Relaxed structures from a DFT study of SiH2Cl2 adsorbed on Si-terminated NiSi2(111) precovered with 8.7 Cl per nm²

They can include metastable forms and reference structures, such as a clean host or a free molecule. Learned potentials proposed many of the starting structures, and made any amorphous part.

A slab (Cl12H2Ni36Si73), relaxed in rev-vdW-DF2 with the first 54 atoms held:
123
Lattice="11.5344 0 0 -5.7672 9.9891 0 0 0 32.5" pbc="T T F"
Si 0 2.22 6
Si 3.845 2.22 6
Si 7.69 2.22 6
Si -1.922 5.55 6
Si 1.922 5.55 6
Si 5.767 5.55 6
Si -3.845 8.879 6
Si 0 8.879 6
Si 3.845 8.879 6
Ni 1.922 1.11 6.785
Ni 5.767 1.11 6.785
Ni 9.612 1.11 6.785
Ni 0 4.44 6.785
Ni 3.845 4.44 6.785
Ni 7.69 4.44 6.785
Ni -1.922 7.769 6.785
Ni 1.922 7.769 6.785
Ni 5.767 7.769 6.785
Si 0 0 7.57
Si 3.845 0 7.57
Si 7.69 0 7.57
Si -1.922 3.33 7.57
Si 1.922 3.33 7.57
Si 5.767 3.33 7.57
Si -3.845 6.659 7.57
Si 0 6.659 7.57
Si 3.845 6.659 7.57
Si 1.922 1.11 9.139
Si 5.767 1.11 9.139
Si 9.612 1.11 9.139
Si 0 4.44 9.139
Si 3.845 4.44 9.139
Si 7.69 4.44 9.139
Si -1.922 7.769 9.139
Si 1.922 7.769 9.139
Si 5.767 7.769 9.139
Ni 0 0 9.924
Ni 3.845 0 9.924
Ni 7.69 0 9.924
Ni -1.922 3.33 9.924
Ni 1.922 3.33 9.924
Ni 5.767 3.33 9.924
Ni -3.845 6.659 9.924
Ni 0 6.659 9.924
Ni 3.845 6.659 9.924
Si 0 2.22 10.709
Si 3.845 2.22 10.709
Si 7.69 2.22 10.709
Si -1.922 5.55 10.709
Si 1.922 5.55 10.709
Si 5.767 5.55 10.709
Si -3.845 8.879 10.709
Si 0 8.879 10.709
Si 3.845 8.879 10.709
Si -1.894 3.313 12.3
Si 1.945 3.32 12.3
Si 5.792 3.311 12.29
Si -3.816 6.647 12.289
Si 0.04 6.64 12.299
Si 3.876 6.642 12.278
Si -5.748 9.974 12.3
Si -1.89 9.97 12.315
Si 1.959 9.964 12.299
Ni 0.022 2.207 13.038
Ni 3.864 2.218 13.04
Ni 7.724 2.197 13.031
Ni -1.886 5.531 13.031
Ni 1.969 5.539 13.04
Ni 5.802 5.529 12.989
Ni 3.878 8.844 13.04
Ni -3.833 8.863 13.04
Ni 0.059 8.845 13.066
Si 1.941 1.099 13.831
Si 5.791 1.101 13.79
Si 9.642 1.069 13.828
Si 0.05 4.433 13.828
Si 7.716 4.424 13.826
Si -1.902 7.753 13.79
Si 3.883 4.439 13.889
Si 1.977 7.738 13.928
Si 5.787 7.736 13.889
Si 5.836 5.51 15.357
Si 0.02 2.208 15.529
Si 3.859 2.246 15.518
Si 7.719 2.213 15.488
Si -1.902 5.528 15.488
Si 1.998 5.548 15.495
Si 3.884 8.814 15.495
Si -3.86 8.854 15.518
Si 0.003 8.877 15.532
Ni 5.769 1.119 16.021
Ni -1.93 7.763 16.021
Ni 1.937 1.101 16.076
Ni 9.643 1.075 16.066
Ni 0.046 4.43 16.066
Ni 7.721 4.422 16.091
Ni 3.941 4.47 16.176
Ni 5.789 7.671 16.176
Ni 1.886 7.79 16.207
Si 7.68 0.092 16.932
Si -0.084 6.622 16.933
Si -1.915 9.985 16.921
Si -1.891 3.312 16.973
Si 1.972 3.337 16.99
Si 5.825 3.3 17.002
Si -3.79 6.625 17.002
Si 5.786 9.942 16.99
Si 4.508 6.276 17.585
Cl 2.747 7.294 18.271
Cl 7.646 0.197 19.001
Cl 5.851 2.916 19.033
Cl -1.844 3.285 19.043
Cl -0.192 6.599 19.001
Cl -3.445 6.794 19.033
Cl -1.872 9.96 18.988
Cl 1.959 3.352 19.062
Cl 5.766 9.948 19.062
Cl 5.102 5.933 19.551
Cl 1.911 5.828 21.877
Cl 3.594 8.744 21.868
H 4.668 6.183 22.677
Si 3.389 6.921 22.796
H 2.988 7.157 24.202

A slab (Cl12H2Ni36Si73), relaxed in rev-vdW-DF2 with the first 54 atoms held:
123
Lattice="11.5344 0 0 -5.7672 9.9891 0 0 0 32.5" pbc="T T F"
Si 0 2.22 6
Si 3.845 2.22 6
Si 7.69 2.22 6
Si -1.922 5.55 6
Si 1.922 5.55 6
Si 5.767 5.55 6
Si -3.845 8.879 6
Si 0 8.879 6
Si 3.845 8.879 6
Ni 1.922 1.11 6.785
Ni 5.767 1.11 6.785
Ni 9.612 1.11 6.785
Ni 0 4.44 6.785
Ni 3.845 4.44 6.785
Ni 7.69 4.44 6.785
Ni -1.922 7.769 6.785
Ni 1.922 7.769 6.785
Ni 5.767 7.769 6.785
Si 0 0 7.57
Si 3.845 0 7.57
Si 7.69 0 7.57
Si -1.922 3.33 7.57
Si 1.922 3.33 7.57
Si 5.767 3.33 7.57
Si -3.845 6.659 7.57
Si 0 6.659 7.57
Si 3.845 6.659 7.57
Si 1.922 1.11 9.139
Si 5.767 1.11 9.139
Si 9.612 1.11 9.139
Si 0 4.44 9.139
Si 3.845 4.44 9.139
Si 7.69 4.44 9.139
Si -1.922 7.769 9.139
Si 1.922 7.769 9.139
Si 5.767 7.769 9.139
Ni 0 0 9.924
Ni 3.845 0 9.924
Ni 7.69 0 9.924
Ni -1.922 3.33 9.924
Ni 1.922 3.33 9.924
Ni 5.767 3.33 9.924
Ni -3.845 6.659 9.924
Ni 0 6.659 9.924
Ni 3.845 6.659 9.924
Si 0 2.22 10.709
Si 3.845 2.22 10.709
Si 7.69 2.22 10.709
Si -1.922 5.55 10.709
Si 1.922 5.55 10.709
Si 5.767 5.55 10.709
Si -3.845 8.879 10.709
Si 0 8.879 10.709
Si 3.845 8.879 10.709
Si -1.904 3.314 12.296
Si 1.952 3.323 12.292
Si 5.791 3.315 12.278
Si -3.825 6.637 12.297
Si 0.029 6.647 12.315
Si 3.881 6.648 12.301
Si -5.741 9.977 12.3
Si -1.888 9.975 12.291
Si 1.958 9.983 12.299
Ni 0.025 2.206 13.032
Ni 3.87 2.203 12.99
Ni 7.705 2.216 13.036
Ni 1.972 5.538 13.045
Ni 5.797 5.518 13.04
Ni -3.819 8.861 13.032
Ni 0.04 8.884 13.043
Ni 3.883 8.871 13.036
Ni -1.918 5.522 13.06
Si 1.958 1.101 13.826
Si 9.62 1.109 13.825
Si 0.039 4.427 13.79
Si 5.795 7.733 13.82
Si -1.887 7.765 13.784
Si 1.964 7.764 13.83
Si 5.793 1.116 13.89
Si 3.888 4.409 13.888
Si 7.703 4.412 13.923
Si 3.875 2.187 15.363
Si 0.081 2.205 15.489
Si 7.713 2.226 15.488
Si 2.039 5.532 15.528
Si 5.826 5.488 15.491
Si -1.823 5.554 15.525
Si -3.773 8.882 15.488
Si 0.09 8.917 15.526
Si 3.925 8.874 15.524
Ni 0.109 4.439 16.021
Ni -1.82 7.788 16.014
Ni 1.993 1.1 16.089
Ni 9.667 1.107 16.06
Ni 5.837 7.74 16.055
Ni 2.011 7.77 16.074
Ni 5.776 1.151 16.179
Ni 3.926 4.345 16.175
Ni 7.833 4.467 16.201
Si -1.738 3.293 16.932
Si 0.095 6.664 16.916
Si -3.735 6.754 16.908
Si 7.744 0.018 16.994
Si 1.969 3.301 17
Si 3.928 6.621 16.979
Si -5.701 9.977 16.963
Si -1.877 9.971 16.993
Si 5.205 2.955 17.594
Cl 6.969 3.983 18.261
Cl -1.631 3.257 19.003
Cl 1.632 3.465 19.033
Cl 0.051 6.64 18.983
Cl 3.941 6.629 19.048
Cl -3.693 6.869 18.976
Cl -1.905 9.595 19.026
Cl 5.785 9.941 19.033
Cl 7.767 0.024 19.068
Cl 4.635 2.627 19.568
H -4.407 8.218 21.658
Cl 6.015 5.562 21.941
Cl 4.302 8.453 22.213
Si 6.12 7.537 22.505
H 6.442 7.591 23.949

A slab (Cl12H2Ni36Si73), relaxed in rev-vdW-DF2 with the first 54 atoms held:
123
Lattice="11.5344 0 0 -5.7672 9.9891 0 0 0 32.5" pbc="T T F"
Si 0 2.22 6
Si 3.845 2.22 6
Si 7.69 2.22 6
Si -1.922 5.55 6
Si 1.922 5.55 6
Si 5.767 5.55 6
Si -3.845 8.879 6
Si 0 8.879 6
Si 3.845 8.879 6
Ni 1.922 1.11 6.785
Ni 5.767 1.11 6.785
Ni 9.612 1.11 6.785
Ni 0 4.44 6.785
Ni 3.845 4.44 6.785
Ni 7.69 4.44 6.785
Ni -1.922 7.769 6.785
Ni 1.922 7.769 6.785
Ni 5.767 7.769 6.785
Si 0 0 7.57
Si 3.845 0 7.57
Si 7.69 0 7.57
Si -1.922 3.33 7.57
Si 1.922 3.33 7.57
Si 5.767 3.33 7.57
Si -3.845 6.659 7.57
Si 0 6.659 7.57
Si 3.845 6.659 7.57
Si 1.922 1.11 9.139
Si 5.767 1.11 9.139
Si 9.612 1.11 9.139
Si 0 4.44 9.139
Si 3.845 4.44 9.139
Si 7.69 4.44 9.139
Si -1.922 7.769 9.139
Si 1.922 7.769 9.139
Si 5.767 7.769 9.139
Ni 0 0 9.924
Ni 3.845 0 9.924
Ni 7.69 0 9.924
Ni -1.922 3.33 9.924
Ni 1.922 3.33 9.924
Ni 5.767 3.33 9.924
Ni -3.845 6.659 9.924
Ni 0 6.659 9.924
Ni 3.845 6.659 9.924
Si 0 2.22 10.709
Si 3.845 2.22 10.709
Si 7.69 2.22 10.709
Si -1.922 5.55 10.709
Si 1.922 5.55 10.709
Si 5.767 5.55 10.709
Si -3.845 8.879 10.709
Si 0 8.879 10.709
Si 3.845 8.879 10.709
Si -1.894 3.307 12.291
Si 1.947 3.311 12.315
Si 5.787 3.308 12.292
Si -3.822 6.642 12.3
Si 0.029 6.653 12.297
Si 3.868 6.651 12.295
Si -5.745 9.962 12.299
Si -1.895 9.963 12.302
Si 1.946 9.975 12.278
Ni 0.016 2.184 13.043
Ni 3.88 2.182 13.045
Ni 7.716 2.206 12.989
Ni -1.894 5.535 13.033
Ni 5.791 5.535 13.032
Ni -3.819 8.85 13.036
Ni 0.042 8.869 13.04
Ni 3.856 8.868 13.035
Ni 1.948 5.559 13.06
Si 1.947 1.077 13.83
Si 0.021 4.412 13.785
Si 3.875 4.412 13.79
Si 7.715 4.413 13.827
Si -1.878 7.763 13.82
Si 5.771 7.762 13.825
Si 5.814 1.087 13.888
Si 9.62 1.085 13.887
Si 1.953 7.771 13.923
Si 7.731 2.21 15.361
Si 0.012 2.126 15.525
Si 3.918 2.127 15.528
Si -1.89 5.486 15.491
Si 1.968 5.461 15.526
Si 5.82 5.487 15.489
Si -3.803 8.812 15.524
Si 0.081 8.857 15.492
Si 3.85 8.857 15.486
Ni 0.035 4.345 16.016
Ni 3.9 4.345 16.021
Ni 1.964 1.034 16.074
Ni 7.732 4.382 16.09
Ni -1.865 7.723 16.055
Ni 5.795 7.723 16.06
Ni 5.888 1.084 16.176
Ni 9.581 1.084 16.174
Ni 1.971 7.631 16.201
Si 1.966 3.246 16.917
Si -0.028 6.52 16.914
Si 3.968 6.516 16.932
Si -1.884 3.3 16.993
Si 5.813 3.302 17.003
Si -3.805 6.608 16.965
Si -1.851 9.936 16.978
Si 5.777 9.934 16.992
Si 7.736 0.677 17.587
Cl 1.97 8.624 18.259
Cl 1.963 3.299 18.983
Cl -1.565 3.517 19.023
Cl 5.496 3.5 19.036
Cl -0.126 6.442 18.984
Cl 4.053 6.435 19.003
Cl -3.792 6.663 19.032
Cl -1.869 9.923 19.049
Cl 5.777 9.913 19.066
Cl 7.741 1.342 19.558
H 0.786 8.723 21.145
Cl -1.734 7.727 22.148
Si -0.084 8.944 22.323
Cl 5.101 0.927 22.351
H 0.586 8.638 23.608

A slab (Cl12H2Ni36Si73), relaxed in rev-vdW-DF2 with the first 54 atoms held:
123
Lattice="11.5344 0 0 -5.7672 9.9891 0 0 0 32.5" pbc="T T F"
Si 0 2.22 6
Si 3.845 2.22 6
Si 7.69 2.22 6
Si -1.922 5.55 6
Si 1.922 5.55 6
Si 5.767 5.55 6
Si -3.845 8.879 6
Si 0 8.879 6
Si 3.845 8.879 6
Ni 1.922 1.11 6.785
Ni 5.767 1.11 6.785
Ni 9.612 1.11 6.785
Ni 0 4.44 6.785
Ni 3.845 4.44 6.785
Ni 7.69 4.44 6.785
Ni -1.922 7.769 6.785
Ni 1.922 7.769 6.785
Ni 5.767 7.769 6.785
Si 0 0 7.57
Si 3.845 0 7.57
Si 7.69 0 7.57
Si -1.922 3.33 7.57
Si 1.922 3.33 7.57
Si 5.767 3.33 7.57
Si -3.845 6.659 7.57
Si 0 6.659 7.57
Si 3.845 6.659 7.57
Si 1.922 1.11 9.139
Si 5.767 1.11 9.139
Si 9.612 1.11 9.139
Si 0 4.44 9.139
Si 3.845 4.44 9.139
Si 7.69 4.44 9.139
Si -1.922 7.769 9.139
Si 1.922 7.769 9.139
Si 5.767 7.769 9.139
Ni 0 0 9.924
Ni 3.845 0 9.924
Ni 7.69 0 9.924
Ni -1.922 3.33 9.924
Ni 1.922 3.33 9.924
Ni 5.767 3.33 9.924
Ni -3.845 6.659 9.924
Ni 0 6.659 9.924
Ni 3.845 6.659 9.924
Si 0 2.22 10.709
Si 3.845 2.22 10.709
Si 7.69 2.22 10.709
Si -1.922 5.55 10.709
Si 1.922 5.55 10.709
Si 5.767 5.55 10.709
Si -3.845 8.879 10.709
Si 0 8.879 10.709
Si 3.845 8.879 10.709
Si -1.893 3.307 12.291
Si 1.947 3.311 12.315
Si 5.788 3.307 12.292
Si -3.821 6.643 12.3
Si 0.029 6.654 12.297
Si 3.868 6.651 12.295
Si -5.745 9.961 12.299
Si -1.895 9.963 12.301
Si 1.946 9.975 12.278
Ni 0.016 2.183 13.045
Ni 3.88 2.183 13.045
Ni 7.716 2.206 12.99
Ni -1.894 5.536 13.031
Ni 5.792 5.535 13.033
Ni -3.818 8.85 13.036
Ni 0.042 8.869 13.04
Ni 3.856 8.868 13.036
Ni 1.948 5.56 13.061
Si 1.947 1.076 13.831
Si 0.021 4.412 13.784
Si 3.875 4.412 13.786
Si 7.716 4.413 13.824
Si -1.878 7.763 13.823
Si 5.772 7.763 13.825
Si 5.814 1.087 13.888
Si 9.62 1.084 13.888
Si 1.952 7.772 13.925
Si 7.732 2.21 15.362
Si 0.012 2.124 15.527
Si 3.918 2.127 15.527
Si -1.888 5.488 15.488
Si 1.967 5.463 15.526
Si 5.823 5.489 15.488
Si -3.8 8.812 15.524
Si 0.08 8.857 15.492
Si 3.85 8.856 15.488
Ni 0.035 4.345 16.015
Ni 3.901 4.347 16.016
Ni 1.966 1.032 16.075
Ni 7.736 4.384 16.086
Ni -1.863 7.723 16.059
Ni 5.797 7.724 16.061
Ni 5.887 1.085 16.176
Ni 9.579 1.082 16.177
Ni 1.968 7.632 16.203
Si 1.966 3.247 16.909
Si -0.029 6.518 16.921
Si 3.968 6.518 16.93
Si -1.883 3.299 16.992
Si 5.817 3.303 16.99
Si -3.803 6.608 16.966
Si -1.848 9.935 16.985
Si 5.778 9.934 16.994
Si 7.732 0.676 17.591
Cl 1.964 8.624 18.263
Cl 1.968 3.307 18.972
Cl -1.562 3.503 19.023
Cl 5.507 3.527 19.02
Cl -0.115 6.43 18.99
Cl 4.046 6.434 19
Cl -3.801 6.656 19.035
Cl -1.853 9.905 19.059
Cl 5.783 9.918 19.067
Cl 7.727 1.338 19.567
H 4.932 1.661 21.555
Cl 2.118 1.267 22.099
Cl 3.731 4.221 22.166
Si 3.911 2.196 22.486
H 4.25 1.981 23.912

A slab (Cl10Ni36Si72), relaxed in rev-vdW-DF2 with the first 54 atoms held:
118
Lattice="11.5344 0 0 -5.7672 9.9891 0 0 0 32.5" pbc="T T F"
Si 0 2.22 6
Si 3.845 2.22 6
Si 7.69 2.22 6
Si -1.922 5.55 6
Si 1.922 5.55 6
Si 5.767 5.55 6
Si -3.845 8.879 6
Si 0 8.879 6
Si 3.845 8.879 6
Ni 1.922 1.11 6.785
Ni 5.767 1.11 6.785
Ni 9.612 1.11 6.785
Ni 0 4.44 6.785
Ni 3.845 4.44 6.785
Ni 7.69 4.44 6.785
Ni -1.922 7.769 6.785
Ni 1.922 7.769 6.785
Ni 5.767 7.769 6.785
Si 0 0 7.57
Si 3.845 0 7.57
Si 7.69 0 7.57
Si -1.922 3.33 7.57
Si 1.922 3.33 7.57
Si 5.767 3.33 7.57
Si -3.845 6.659 7.57
Si 0 6.659 7.57
Si 3.845 6.659 7.57
Si 1.922 1.11 9.139
Si 5.767 1.11 9.139
Si 9.612 1.11 9.139
Si 0 4.44 9.139
Si 3.845 4.44 9.139
Si 7.69 4.44 9.139
Si -1.922 7.769 9.139
Si 1.922 7.769 9.139
Si 5.767 7.769 9.139
Ni 0 0 9.924
Ni 3.845 0 9.924
Ni 7.69 0 9.924
Ni -1.922 3.33 9.924
Ni 1.922 3.33 9.924
Ni 5.767 3.33 9.924
Ni -3.845 6.659 9.924
Ni 0 6.659 9.924
Ni 3.845 6.659 9.924
Si 0 2.22 10.709
Si 3.845 2.22 10.709
Si 7.69 2.22 10.709
Si -1.922 5.55 10.709
Si 1.922 5.55 10.709
Si 5.767 5.55 10.709
Si -3.845 8.879 10.709
Si 0 8.879 10.709
Si 3.845 8.879 10.709
Si -1.894 3.313 12.3
Si 1.945 3.32 12.3
Si 5.792 3.31 12.29
Si -3.816 6.648 12.29
Si 0.04 6.64 12.299
Si 3.876 6.641 12.278
Si -5.747 9.974 12.3
Si -1.89 9.97 12.315
Si 1.959 9.964 12.299
Ni 0.023 2.207 13.038
Ni 3.865 2.218 13.041
Ni 7.724 2.197 13.03
Ni -1.885 5.531 13.03
Ni 1.97 5.539 13.04
Ni 5.802 5.529 12.989
Ni 3.878 8.843 13.04
Ni -3.833 8.863 13.041
Ni 0.058 8.845 13.065
Si 1.941 1.099 13.832
Si 5.791 1.101 13.791
Si 9.643 1.069 13.828
Si 0.051 4.433 13.828
Si 7.716 4.424 13.824
Si -1.902 7.753 13.791
Si 3.884 4.439 13.89
Si 1.977 7.738 13.927
Si 5.787 7.736 13.891
Si 5.837 5.509 15.358
Si 0.02 2.208 15.529
Si 3.859 2.246 15.519
Si 7.719 2.212 15.486
Si -1.901 5.528 15.486
Si 1.999 5.549 15.494
Si 3.884 8.813 15.494
Si -3.86 8.854 15.519
Si 0.002 8.878 15.531
Ni 5.77 1.12 16.023
Ni -1.93 7.762 16.023
Ni 1.938 1.101 16.078
Ni 9.644 1.074 16.064
Ni 0.047 4.43 16.065
Ni 7.722 4.421 16.086
Ni 3.943 4.47 16.178
Ni 5.789 7.669 16.178
Ni 1.884 7.791 16.206
Si 7.681 0.092 16.934
Si -0.085 6.621 16.934
Si -1.915 9.985 16.923
Si -1.891 3.311 16.968
Si 1.973 3.338 16.99
Si 5.827 3.3 17
Si -3.79 6.623 17
Si 5.785 9.941 16.99
Si 4.514 6.273 17.595
Cl 2.745 7.294 18.263
Cl 7.655 0.201 19.005
Cl 5.863 2.928 19.033
Cl -1.845 3.285 19.037
Cl -0.191 6.588 19.005
Cl -3.45 6.777 19.033
Cl -1.87 9.959 18.989
Cl 1.957 3.353 19.064
Cl 5.764 9.949 19.064
Cl 5.082 5.944 19.569
